{"formula": "α-cristobalite SiO2(101) slab with 4.9 surface NH2 sites per nm²", "case": "reaction NH2* + aniline → NHPh* + NH3 (surface group's replacement), 1.63 nm² cell", "xc": "r2SCAN+rVV10", "remark": "the surface is metastable, as it has a lower form", "length of the newly formed Si–N bond in the product [Å]": 1.71}
{"formula": "monoclinic indium gallium zinc oxide", "sg": "P2/m", "case": "Mg_Zn–Hf_In pair, Ga and Zn ordered in rows, charge +1, on the In site with 6 O at 2.17 to 2.23 Å, atom: O with 1 Ga at 1.88 Å, 1 Mg at 1.98 Å, 1 Zn at 2.01 Å and 1 Hf at 2.33 Å, 2.0 Å from the defect", "xc": "r²SCAN", "net Bader charge on O in the ground state [e]": -1.38, "Δq_Bader(O) relative to the pristine bulk [e]": -0.08}
{"formula": "dipolar dissociation (DD) channel e⁻ + TiF2(NH2) → F⁻ + [TiF(NH2)]⁺ + e⁻ (gas phase)", "xc": "r2SCAN-D4//ωB97X-D3(BJ)", "remark": "not checked against measurements", "thermodynamic threshold (T = 0 K) [eV]": 10.32}
{"formula": "a-In-Ga-O (cation ratio In:Ga = 1:1)", "case": "O atom (bonded to 1 In and 2 Ga; 2.92 Å from the defect) at an O vacancy (charge +2; the missing O was bonded to 1 In and 2 Ga; nearest metals Ga at 1.9 Å, In at 2.5 Å, Ga at 2.7 Å, In at 3.4 Å and Ga at 3.5 Å)", "xc": "r²SCAN", "remark": "such values missed their lab check; a learned potential made the glass; includes a lasting rearrangement of the glass", "¹⁷O C_Q [MHz]": 4.29, "electric field gradient asymmetry parameter": 0.23}
{"formula": "cubic molybdenum", "sg": "Im-3m", "case": "freestanding NW (wire axis ∥ [100], D = 1.01 nm), 16 atoms per repeat, 300 K, current along the wire", "xc": "RPBE on rescaled r2SCAN geometries", "remark": "not checked against measurements", "conductance in the ballistic limit [G₀]": 14.5, "ballistic conductance per unit cross-sectional area [×10¹⁵ S/m²]": 1.39, "(G_bal/A)/(G_bal/A)_bulk": 1.12, "conductivity normalised by its bulk value at the same constant τ": 0.707}
{"formula": "antipolar Pbca phase of ZrO2 with 6.25% Ce substitution on the cation sublattice", "case": "clamped to the polar phase's (111) plane at +3% biaxial strain, in its own lowest orientation, one quasi-random Zr30Ce2O64 cell", "xc": "r2SCAN+rVV10", "remark": "not checked against measurements", "smallest pseudocubic lattice constant [Å]": 5.140, "pseudocubic lattice parameter bpc, with apc ≤ bpc ≤ cpc [Å]": 5.163, "longest pseudocubic axis [Å]": 5.339}
{"formula": "vacancy-compensated Y-doped zinc-blende Zn0.67Mg0.33O (Y on 8.33% and vacancies on 4.17% of cation sites)", "case": "stress-free, one quasi-random Zn26Mg16Y4O48 cell", "xc": "r²SCAN", "remark": "not checked against measurements", "energy difference from the wurtzite phase, E − E_wurtzite [meV per formula unit]": 29.0}
{"formula": "electron-impact ion-pair formation of Au⁺ and F⁻ from gas-phase AuF", "xc": "ωB97M-V//ωB97X-D3(BJ)", "remark": "not checked against measurements", "thermodynamic threshold (T = 0 K) [eV]": 8.64}
{"formula": "silyl-transfer reaction MoF5 + Si2H6 → Mo(SiH3)F4 + SiH3F in the gas phase", "xc": "ωB97M-V//ωB97X-D3(BJ)", "remark": "not checked against measurements; part of the path wasn't followed, so the barrier may be higher", "transition-state enthalpy at 298 K (relative to the separated reactants, doublet path) [kJ/mol]": 27.4}
{"formula": "reaction Ta(Cp)* + H* → Ta* + CpH* on Si-terminated TaSi2(10-12)", "xc": "r2SCAN+rVV10//rev-vdW-DF2", "remark": "the same calculation in rev-vdW-DF2 missed its lab check; the saddle is only one stage's, and another may be higher; DFT didn't follow the whole path", "activation energy Ea (reference: reactants adsorbed separately) [eV]": 4.33}
{"formula": "zinc blende Si0.5Ge0.5", "sg": "F-43m", "case": "Hg_Si, an ordered alloy, net spin 3 μB at charge +1 and 2 μB at charge 0", "xc": "r2SCAN + one-dimensional multiphonon theory with HSE06 coupling", "remark": "the spin is unsure; a lower electronic state was found; one charge would lose its carrier to a band; such values missed their lab check badly, and real capture can be far faster", "direct MPE hole capture cross section at room temperature (initial charge 0) [cm²]": 1.2e-17}
{"formula": "interstitial oxygen in amorphous indium gallium oxide (In:Ga = 2:1)", "case": "at a site where it rests at charge 0 as a peroxide ion, with O bonded to In at 2.15 Å, In at 2.15 Å, and O bonded to Ga at 1.93 Å, In at 2.30 Å, Fermi level at the conduction band minimum, against ½O2", "xc": "DD-PBE0", "remark": "a learned potential made the glass; not checked against measurements, and a related check on crystals missed; one site in one model", "defect formation energy, q = 0 [eV]": 1.17, "defect formation energy, q = -2 [eV]": -0.53}
{"formula": "gaseous Al(iPr)3⁺", "case": "doublet, cation of: triisopropylaluminium", "xc": "ωB97X-D3(BJ)", "ZPE [eV]": 7.590}
{"formula": "P adatom on Cu(111)", "xc": "r2SCAN+rVV10", "shortest distance to an Cu atom at the most stable adsorption site [Å]": 2.21, "height above the topmost atom of the clean surface at the most stable adsorption site [Å]": 1.63, "net Bader charge at the lowest-energy adsorption site [e]": -0.31, "magnitude of the Hirshfeld atomic spin population N↑ − N↓ of the adatom at the minimum-energy site [Bohr magnetons]": 0.00, "hcp−fcc hollow-site energy difference [eV]": 0.046}
{"formula": "gas-phase dissociative electron attachment e⁻ + MgH(NMe2) → Mg(NMe2)⁻ + H", "xc": "PBE0-D3(BJ)//ωB97X-D3(BJ)", "remark": "not checked against measurements", "thermodynamic threshold (T = 0 K) [eV]": 1.63}
{"formula": "cubic cobalt monosilicide", "sg": "P213", "case": "free-standing (100) slab, 1.1 nm thick,, 20 atomic layers, both faces Co/Si-terminated and cut 0.87 Å above the next Co/Si layer, 300 K, current along the more conductive in-plane <100> axis, by projection on atomic spheres", "xc": "r²SCAN", "remark": "magnetic here, unlike the bulk, perhaps spuriously; functionals differ widely on its moments", "ballistic conductance projected onto layer 7 from the top (Si), normalised to the total [%]": 0.7, "ballistic conductance projected onto layer 8 from the top (Co), normalised to the total [%]": 6.7, "ballistic conductance projected onto layer 9 from the top (Co), normalised to the total [%]": 7.2, "ballistic conductance projected onto layer 10 from the top (Si), normalised to the total [%]": 0.3, "ballistic conductance projected onto layer 11 from the top (Si), normalised to the total [%]": 0.5, "ballistic conductance projected onto layer 12 from the top (Co), normalised to the total [%]": 7.7}